First-principles data

Compound  Symmetry  Functional  Remark  Result
BaPb2Te3  No. 71  r2SCAN+rVV10 shifted to the HSE06 gap  -  direct absorption at 589 nm 12 per μm; efficiency of an ideal solar cell 0.5 μm thick by direct absorption 21.4 %
Cs2CuBr7  No. 139  r2SCAN+rVV10 shifted to the HSE06 gap  -  direct absorption at 589 nm 28 per μm
C9H8N3O5SV  No. 11  r2SCAN+rVV10 shifted to the HSE06 gap  -  direct absorption at 589 nm 32 per μm
Li3V5O8  C2/m  r2SCAN+U shifted to the HSE06 gap  -  direct absorption at 589 nm 6.4 per μm; efficiency of an ideal solar cell 0.5 μm thick by direct absorption 27.8 %
AgCuZnF6  No. 163  r2SCAN shifted to the HSE06 gap  -  direct absorption at 589 nm 0.00 per μm; efficiency of an ideal solar cell 0.5 μm thick by direct absorption 26.5 %
Ac3PdO6  No. 2  r2SCAN shifted to the HSE06 gap  -  direct absorption at 589 nm 12 per μm
Sr3GeN3  No. 148  r2SCAN shifted to the HSE06 gap  -  direct absorption at 589 nm 5.3 per μm; efficiency of an ideal solar cell 0.5 μm thick by direct absorption 18.8 %
red bronze KMo3O9  C2/m  r2SCAN+U shifted to the HSE06 gap  -  direct absorption at 589 nm 10 per μm
PtSeBr2  No. 2  r2SCAN+rVV10 shifted to the HSE06 gap  -  direct absorption at 589 nm 8.5 per μm
Nd2GeCl2  No. 164  r2SCAN+rVV10 shifted to the HSE06 gap  4f levels left out  direct absorption at 589 nm 35 per μm
Ti5V(PO4)6  No. 1  r2SCAN+U shifted to the HSE06 gap  -  direct absorption at 589 nm 3.7 per μm
BiZrCl2  P-1  r2SCAN+rVV10 shifted to the HSE06 gap  -  direct absorption at 589 nm 43 per μm
Fr2AgAuCl6  No. 139  r2SCAN+rVV10 shifted to the HSE06 gap  -  direct absorption at 589 nm 44 per μm
SnGe2Te2Se  No. 36  r2SCAN+rVV10 shifted to the HSE06 gap  -  direct absorption at 589 nm 44 per μm
RbNa3Cu2As2  No. 6  r2SCAN shifted to the HSE06 gap  -  direct absorption at 589 nm 18 per μm
SrFeO3  No. 11  r2SCAN+U shifted to the HSE06 gap  -  direct absorption at 589 nm 19 per μm